Computed values

PtAg3(3 1 1) (space group Pm-3m), 3.6 Å film
functional: HSE03
remark: doubtful
workfunction: 4.32 eV

Ta2WB2, slab model of the (100) surface, about 12 Å thick (on the ordered crystal's own axes), with Nb for the outermost Ta
functional: r2SCAN
workfunction: 4.03 eV

ScCoP(0 1 0) (space group Pnma), 9.3 Å film
functional: r2SCAN+rVV10
workfunction: 4.00 eV

Sc3PTe(0 1 0) (space group P21/m), 3.9 Å film
functional: TM
workfunction: 3.36 eV

Ni5Ge(0 1 0) (space group Cmmm), 5.2 Å film
functional: HISS
remark: doubtful
workfunction: 4.60 eV

Pd2B(0 1 0) (space group Pnnm), 5.1 Å film
functional: optB88-vdW
workfunction: 4.77 eV

Zr3CP(1 0 0) (space group Cmcm), 6.9 Å film
functional: PBEsol
workfunction: 3.35 eV

ZrTi3Te8, Bi_Te (next to 3 Ti) in a sheet, 1 in 24
functional: WC
remark: doubtful
workfunction: 5.09 eV

SnAs, (100) film, about 8 Å thick
functional: LDA
workfunction: 4.74 eV

Co4Pt3(1 0 0) (space group I4/mmm), 6.6 Å film
functional: r2SCAN
workfunction: 4.72 eV

SrLaSi4(1 0 0) (space group I-4m2), 4.4 Å film
functional: HISS+SOC
workfunction: 3.09 eV

Ti2AgAl3(0 1 0) (space group Cmmm), 12.4 Å film
functional: HSE06
workfunction: 4.19 eV

Sr2Au(0 0 1) (space group Pnnm), 11.2 Å film
functional: r2SCAN+SOC
workfunction: 2.70 eV

VW2(0 0 1) (space group I4/mmm), 4.6 Å film
functional: r2SCAN+rVV10+SOC
workfunction: 3.89 eV

Ti2Sn(0 0 1) (space group I4/mmm), 13.5 Å film
functional: BEEF-vdW
workfunction: 3.69 eV

D1a WNi4(1 0 1), 11.9 Å film
functional: HISS
workfunction: 4.63 eV